Calculated properties

[HSE06 (partly with r2SCAN force constants) + T-matrix and Boltzmann transport] 4H-silicon carbide, titanium interstitial defect, 4H polytype, charge state +2, spin S = 2/2, scattering by free carriers excluded, orientationally averaged (remark: the same calculation in r2SCAN missed its lab check on dopants that give free carriers; the defect's scattering is probably a little low; leaves out scattering by the defect's spin or reorientation; from a small supercell, whose images affect the defect strongly): lattice thermal conductivity at 300 K (1e17 defects/cm³) = 471 W/(m K), lattice thermal conductivity at 300 K (1e18 defects/cm³) = 462 W/(m K), lattice thermal conductivity at 300 K (1e19 defects/cm³) = 402 W/(m K), lattice thermal conductivity at 300 K (1e20 defects/cm³) = 232 W/(m K), lattice thermal conductivity at 300 K (1e21 defects/cm³) = 94.4 W/(m K)
[PBEsol (partly with r2SCAN force constants) + T-matrix and Boltzmann transport] indium gallium zinc oxide (space group R3m), gadolinium at the zinc position, ordered structure, charge state +1, phonon-carrier scattering neglected, defect concentration 1×10²⁰ cm⁻³, directionally averaged (remark: the same calculation in r2SCAN missed its lab check on dopants that give free carriers; the real, disordered material conducts heat much less well): lattice thermal conductivity at 300 K (with only the defect's mass change) = 18.8 W/(m K)
[PBEsol (partly with r2SCAN force constants) + T-matrix and Boltzmann transport] β-Ga2O3 (space group C2/m), Ba on Ga's site, tetrahedral Ga site, charge -1, no free-carrier scattering, 1e20 defects/cm³, averaged over directions (remark: the same calculation in r2SCAN missed its lab check on dopants that give free carriers): lattice thermal conductivity at 300 K (with only the defect's mass change) = 15.7 W/(m K)
[r2SCAN + T-matrix and Boltzmann transport] indium nitride, molybdenum at the indium position, +3 charge state, 1 × 10²⁰ defects per cm³, excluding scattering by free carriers, isotropic average (remark: this method missed its lab check on dopants that give free carriers; the change in the bonds probably reaches beyond the atoms calculated): lattice thermal conductivity at 300 K (with only the defect's mass change) = 109 W/(m K)
[r2SCAN + T-matrix and Boltzmann transport] zinc oxide, manganese at the zinc position, defects with charge +1 and 4 unpaired electrons, no phonon scattering by free carriers, mean over crystal directions (remark: this method missed its lab check on dopants that give free carriers; the defect's scattering is probably a little low; leaves out scattering by the defect's spin or reorientation): lattice thermal conductivity at 300 K (1e17 defects/cm³) = 48.1 W/(m K), lattice thermal conductivity at 300 K (1e18 defects/cm³) = 47.9 W/(m K), lattice thermal conductivity at 300 K (1e19 defects/cm³) = 46.2 W/(m K), lattice thermal conductivity at 300 K (1e20 defects/cm³) = 36.3 W/(m K), lattice thermal conductivity at 300 K (1e21 defects/cm³) = 16.8 W/(m K)
[PBEsol (partly with r2SCAN force constants) + T-matrix and Boltzmann transport] wurtzite GaN (space group P63mc), Pd on Ga's site, neutral, 3 unpaired electrons, averaged over directions (remark: the same calculation in r2SCAN missed its lab check; leaves out scattering by the defect's spin or reorientation): lattice thermal conductivity at 300 K (1e17 defects/cm³) = 224 W/(m K), lattice thermal conductivity at 300 K (1e18 defects/cm³) = 220 W/(m K), lattice thermal conductivity at 300 K (1e19 defects/cm³) = 193 W/(m K), lattice thermal conductivity at 300 K (1e20 defects/cm³) = 116 W/(m K), lattice thermal conductivity at 300 K (1e21 defects/cm³) = 46.7 W/(m K)